Simulation summary

lithium aluminium oxide [P3m1] / r2SCAN / D_calc 3.35 g/cm3 [experimental value: LiAlO2 (phase not stated): density = 2.554 g/cm³]
Al2BaTeSe6 [P1] / PBE / D_calc 4.16 g/cm3 / formation energy with respect to competing phases 106 meV per atom / cohesive energy 3.51 eV atom⁻¹
Tc2MoZr [Fm-3m] / r2SCAN / D_calc 9.86 g/cm3 / formation energy with respect to competing phases 7 meV per atom / cohesive energy 6.22 eV atom⁻¹ / electronic DOS g(EF) 0.38 per eV per atom
Cu4Ru2Y9 [P-1] / r2SCAN / D_calc 5.86 g/cm3 / formation energy with respect to competing phases 42 meV per atom / cohesive energy 4.59 eV atom⁻¹ / electronic DOS g(EF) 0.95 per eV per atom
CrTiH4 [R-3m] / r2SCAN / D_calc 4.11 g/cm3 / formation energy with respect to competing phases -2 meV per atom / cohesive energy 3.20 eV atom⁻¹ / electronic DOS g(EF) 0.25 per eV per atom
Tl2SeS2 [Imm2] / r2SCAN / D_calc 6.55 g/cm3 / formation energy with respect to competing phases 53 meV per atom / cohesive energy 2.76 eV atom⁻¹
ordered Ga0.5Al0.5Sb [R3m] / r2SCAN / D_calc 4.84 g/cm3 / formation energy with respect to competing phases 3 meV per atom / cohesive energy 3.13 eV atom⁻¹
BiPbHgTa [P4/nmm] / r2SCAN / D_calc 11.70 g/cm3 / cohesive energy 3.30 eV atom⁻¹ / electronic DOS g(EF) 0.604 per eV per atom
LiCaSb2 [P4/nmm] / r2SCAN+rVV10 / D_calc 4.76 g/cm3 / formation energy with respect to competing phases 126 meV per atom / cohesive energy 3.06 eV atom⁻¹ / electronic DOS g(EF) 0.54 per eV per atom
ordered ZnTe0.5S0.5 [I-42d] / r2SCAN / D_calc 5.09 g/cm3 / formation energy with respect to competing phases 39 meV per atom / cohesive energy 2.78 eV atom⁻¹
Y2PBr2 [P-3m1] / optB86b-vdW / D_calc 4.61 g/cm3 / formation energy with respect to competing phases -79 meV per atom / electronic DOS g(EF) 0.26 per eV per atom
PtLaH3 [I4/mcm] / r2SCAN / D_calc 9.66 g/cm3 / formation energy with respect to competing phases 101 meV per atom / cohesive energy 3.93 eV atom⁻¹ / electronic DOS g(EF) 0.33 per eV per atom